orthorhombic Mg$_2$Rh$_3$Sb [Cmmm] by r2SCAN -> principal EFG component V$_{zz}$ at the Sb site 1.82 ×10²¹ V/m², EFG asymmetry (Sb) 0.79, absolute value of eQV_zz/h at the antimony nucleus 23.9 MHz, max. NQR freq. (Sb) 6.54 MHz
tetragonal YbHAt [P4/nmm] by r²SCAN+rVV10 -> principal EFG component V$_{zz}$ at the H site -0.10 ×10²¹ V/m², EFG asymmetry (H) 0.00, absolute value of eQV_zz/h at the hydrogen nucleus 0.0069 MHz, max. NQR freq. (H) 0.0052 MHz, principal EFG component V$_{zz}$ at the At site 8.71 ×10²¹ V/m², EFG asymmetry (At) 0.00
tetragonal YMg$_2$CBi [P4/mmm] by r2SCAN -> principal EFG component V$_{zz}$ at the Y site -21.7 ×10²¹ V/m², EFG asymmetry (Y) 0.00, principal EFG component V$_{zz}$ at the Mg site -4.94 ×10²¹ V/m², EFG asymmetry (Mg) 0.18, absolute value of eQV_zz/h at the magnesium nucleus 23.8 MHz, max. NQR freq. (Mg) 7.08 MHz
monoclinic KRe$_2$O$_4$F$_7$ [P2/c] by r²SCAN+rVV10 -> principal EFG component V$_{zz}$ at the K site 0.39 ×10²¹ V/m², EFG asymmetry (K) 0.33, absolute value of eQV_zz/h at the potassium nucleus 0.568 MHz, max. NQR freq. (K) 0.289 MHz, principal EFG component V$_{zz}$ at the Re site -33.4 ×10²¹ V/m², EFG asymmetry (Re) 0.25
rhombohedral TlAg$_2$SbCl$_6$ [R-3] by r²SCAN+rVV10 -> principal EFG component V$_{zz}$ at the Tl site 2.53 ×10²¹ V/m², EFG asymmetry (Tl) 0.00, principal EFG component V$_{zz}$ at the Ag site -0.51 ×10²¹ V/m², EFG asymmetry (Ag) 0.00, principal EFG component V$_{zz}$ at the Sb site -0.013 ×10²¹ V/m², EFG asymmetry (Sb) 0.00
Sc3Ru2Ag [P4/mmm] by r2SCAN -> principal EFG component V$_{zz}$ at the Ru site 4.00 ×10²¹ V/m², EFG asymmetry (Ru) 0.00, absolute value of eQV_zz/h at the ruthenium nucleus 44.5 MHz, max. NQR freq. (Ru) 13.3 MHz, principal EFG component V$_{zz}$ at the Ag site -7.29 ×10²¹ V/m², EFG asymmetry (Ag) 0.00
rhombohedral BaNiIr$_2$ [R-3m] by r2SCAN -> principal EFG component V$_{zz}$ at the Ba site -20.1 ×10²¹ V/m², EFG asymmetry (Ba) 0.00, absolute value of eQV_zz/h at the barium nucleus 115 MHz, max. NQR freq. (Ba) 57.3 MHz, principal EFG component V$_{zz}$ at the Ni site -1.95 ×10²¹ V/m², EFG asymmetry (Ni) 0.00
monoclinic TlCuAsSe$_3$ [P2$_1$/m] by r²SCAN+rVV10 -> principal EFG component V$_{zz}$ at the As site -2.32 ×10²¹ V/m², EFG asymmetry (As) 0.06, absolute value of eQV_zz/h at the arsenic nucleus 17.5 MHz, max. NQR freq. (As) 8.73 MHz
orthorhombic CrFeB$_2$ [Amm2] by r2SCAN -> principal EFG component V$_{zz}$ at the Cr site -2.27 ×10²¹ V/m², EFG asymmetry (Cr) 0.17, absolute value of eQV_zz/h at the chromium nucleus 8.23 MHz, max. NQR freq. (Cr) 4.14 MHz, principal EFG component V$_{zz}$ at the Fe site -2.37 ×10²¹ V/m², EFG asymmetry (Fe) 0.43
orthorhombic Rh$_2$In$_2$Ga [Immm] by r2SCAN -> principal EFG component V$_{zz}$ at the Rh site -7.33 ×10²¹ V/m², EFG asymmetry (Rh) 0.49, principal EFG component V$_{zz}$ at the In site -6.87 ×10²¹ V/m², EFG asymmetry (In) 0.80, absolute value of eQV_zz/h at the indium nucleus 128 MHz, max. NQR freq. (In) 20.2 MHz
monoclinic K$_5$PaTe$_5$ [C2/m] by r²SCAN+rVV10 -> principal EFG component V$_{zz}$ at the Pa site 31.9 ×10²¹ V/m², EFG asymmetry (Pa) 0.20
rhombohedral Sr$_{14}$Al$_8$Ge$_3$ [R-3] by r2SCAN -> principal EFG component V$_{zz}$ at the Ge site 2.51 ×10²¹ V/m², EFG asymmetry (Ge) 0.95, absolute value of eQV_zz/h at the germanium nucleus 11.9 MHz, max. NQR freq. (Ge) 1.83 MHz
Ba5Sr2Zn [Pbam] by r2SCAN -> principal EFG component V$_{zz}$ at the Sr site 3.60 ×10²¹ V/m², EFG asymmetry (Sr) 0.08, absolute value of eQV_zz/h at the strontium nucleus 26.6 MHz, max. NQR freq. (Sr) 4.43 MHz, principal EFG component V$_{zz}$ at the Zn site 1.30 ×10²¹ V/m², EFG asymmetry (Zn) 0.07
tetragonal CsLi$_2$TeCl [I4mm] by r²SCAN+rVV10 -> principal EFG component V$_{zz}$ at the Cs site 0.038 ×10²¹ V/m², EFG asymmetry (Cs) 0.00, absolute value of eQV_zz/h at the cesium nucleus 0.0031 MHz, max. NQR freq. (Cs) 0.0007 MHz, principal EFG component V$_{zz}$ at the Li site -0.145 ×10²¹ V/m², EFG asymmetry (Li) 0.00
monoclinic BaNiFeF$_7$ [Cc] by r²SCAN+U -> principal EFG component V$_{zz}$ at the Ba site -6.95 ×10²¹ V/m², EFG asymmetry (Ba) 0.63, absolute value of eQV_zz/h at the barium nucleus 39.7 MHz, max. NQR freq. (Ba) 21.1 MHz, principal EFG component V$_{zz}$ at the Ni site -2.26 ×10²¹ V/m², EFG asymmetry (Ni) 0.14
trigonal MgTiPd$_2$Al$_2$ [P-3m1] by r2SCAN -> principal EFG component V$_{zz}$ at the Al site 3.78 ×10²¹ V/m², EFG asymmetry (Al) 0.01, absolute value of eQV_zz/h at the aluminum nucleus 13.4 MHz, max. NQR freq. (Al) 4.01 MHz
orthorhombic LaMg$_2$Zn [Cmcm] by r2SCAN -> principal EFG component V$_{zz}$ at the La site 7.68 ×10²¹ V/m², EFG asymmetry (La) 0.93, absolute value of eQV_zz/h at the lanthanum nucleus 38.3 MHz, max. NQR freq. (La) 7.44 MHz, principal EFG component V$_{zz}$ at the Mg site 0.63 ×10²¹ V/m², EFG asymmetry (Mg) 0.49
plumboselite (Pb$_3$O$_2$(SeO$_3$)) by r²SCAN+rVV10 -> principal EFG component V$_{zz}$ at the Se site -33.9 ×10²¹ V/m², EFG asymmetry (Se) 0.09
monoclinic NbV$_3$O$_8$ [Cm] by r²SCAN+U -> principal EFG component V$_{zz}$ at the Nb site -6.82 ×10²¹ V/m², EFG asymmetry (Nb) 0.34, absolute value of eQV_zz/h at the niobium nucleus 52.8 MHz, max. NQR freq. (Nb) 8.71 MHz
NaCrGe2Cl8 [P-1] by r²SCAN+U+rVV10 -> principal EFG component V$_{zz}$ at the Na site -0.98 ×10²¹ V/m², EFG asymmetry (Na) 0.43, absolute value of eQV_zz/h at the sodium nucleus 2.46 MHz, max. NQR freq. (Na) 1.27 MHz, principal EFG component V$_{zz}$ at the Cr site -3.08 ×10²¹ V/m², EFG asymmetry (Cr) 0.31
orthorhombic Ta$_3$MnFe$_2$ [Cmmm] by r2SCAN -> principal EFG component V$_{zz}$ at the Mn site 0.48 ×10²¹ V/m², EFG asymmetry (Mn) 0.06, absolute value of eQV_zz/h at the manganese nucleus 3.79 MHz, max. NQR freq. (Mn) 1.14 MHz
Ca5AgZn2 [I4/mcm] by r2SCAN -> principal EFG component V$_{zz}$ at the Ag site -3.99 ×10²¹ V/m², EFG asymmetry (Ag) 0.00, principal EFG component V$_{zz}$ at the Zn site 1.88 ×10²¹ V/m², EFG asymmetry (Zn) 0.17, absolute value of eQV_zz/h at the zinc nucleus 5.54 MHz, max. NQR freq. (Zn) 1.65 MHz
Ag2TiV2S6 [C2/m] by r2SCAN -> principal EFG component V$_{zz}$ at the V site -2.42 ×10²¹ V/m², EFG asymmetry (V) 0.08, absolute value of eQV_zz/h at the vanadium nucleus 3.04 MHz, max. NQR freq. (V) 0.652 MHz
orthorhombic Mg$_6$CuAg$_5$ [Cmmm] by r2SCAN -> principal EFG component V$_{zz}$ at the Cu site -0.15 ×10²¹ V/m², EFG asymmetry (Cu) 0.63, absolute value of eQV_zz/h at the copper nucleus 0.776 MHz, max. NQR freq. (Cu) 0.413 MHz
tetragonal HfTi$_2$Ag [P4/mmm] by r2SCAN -> principal EFG component V$_{zz}$ at the Hf site -4.20 ×10²¹ V/m², EFG asymmetry (Hf) 0.00, absolute value of eQV_zz/h at the hafnium nucleus 342 MHz, max. NQR freq. (Hf) 73.4 MHz, principal EFG component V$_{zz}$ at the Ti site 1.05 ×10²¹ V/m², EFG asymmetry (Ti) 0.00
trigonal Tl$_6$SeS$_2$ [P31m] by r²SCAN+rVV10 -> principal EFG component V$_{zz}$ at the Se site -6.25 ×10²¹ V/m², EFG asymmetry (Se) 0.00, principal EFG component V$_{zz}$ at the S site -0.99 ×10²¹ V/m², EFG asymmetry (S) 0.00, absolute value of eQV_zz/h at the sulfur nucleus 1.66 MHz, max. NQR freq. (S) 0.831 MHz
orthorhombic K$_3$(CO$_3$)$_2$ [Pnnm] by r2SCAN -> principal EFG component V$_{zz}$ at the C site 3.10 ×10²¹ V/m², EFG asymmetry (C) 0.00
orthorhombic La$_3$BiAs [Pnma] by r²SCAN+rVV10 -> principal EFG component V$_{zz}$ at the Bi site -14.0 ×10²¹ V/m², EFG asymmetry (Bi) 0.42, absolute value of eQV_zz/h at the bismuth nucleus 143 MHz, max. NQR freq. (Bi) 23.5 MHz, principal EFG component V$_{zz}$ at the As site 4.71 ×10²¹ V/m², EFG asymmetry (As) 0.34
tetragonal NaGaS$_2$ [I-42d] by r2SCAN -> principal EFG component V$_{zz}$ at the Na site 1.15 ×10²¹ V/m², EFG asymmetry (Na) 0.00, absolute value of eQV_zz/h at the sodium nucleus 2.89 MHz, max. NQR freq. (Na) 1.45 MHz, principal EFG component V$_{zz}$ at the Ga site 3.16 ×10²¹ V/m², EFG asymmetry (Ga) 0.00
rhombohedral YScAu$_4$Ga$_2$ [R-3m] by r2SCAN -> principal EFG component V$_{zz}$ at the Y site 0.11 ×10²¹ V/m², EFG asymmetry (Y) 0.00, principal EFG component V$_{zz}$ at the Sc site 0.11 ×10²¹ V/m², EFG asymmetry (Sc) 0.00, absolute value of eQV_zz/h at the scandium nucleus 0.606 MHz, max. NQR freq. (Sc) 0.130 MHz
rhombohedral Cs$_2$Lu$_7$CCl$_{18}$ [R-3] by r²SCAN+rVV10 -> principal EFG component V$_{zz}$ at the Cs site -0.64 ×10²¹ V/m², EFG asymmetry (Cs) 0.00, absolute value of eQV_zz/h at the cesium nucleus 0.053 MHz, max. NQR freq. (Cs) 0.011 MHz, principal EFG component V$_{zz}$ at the C site -0.05 ×10²¹ V/m², EFG asymmetry (C) 0.00
orthorhombic TlTaSe$_3$ [Pnma] by r²SCAN+rVV10 -> principal EFG component V$_{zz}$ at the Tl site 6.41 ×10²¹ V/m², EFG asymmetry (Tl) 0.71, principal EFG component V$_{zz}$ at the Ta site -5.58 ×10²¹ V/m², EFG asymmetry (Ta) 0.86, absolute value of eQV_zz/h at the tantalum nucleus 427 MHz, max. NQR freq. (Ta) 84.4 MHz